| Compound | System | Functional | Remark | ⁶⁹Ga quadrupole coupling constant [MHz] |
|---|---|---|---|---|
| hexagonal GaN | nearest-neighbor Mn_{Ga}–P_{N} pair, charge 0, spin 2, about C3v symmetry, nucleus: Ga with 4 N at 1.93 to 1.98 Å, 2.86 Å from the atom with the most spin, mean of 3 alike | PBEsol on HSE06 geometries | the sign means little, as η is near 1 | 7.52 |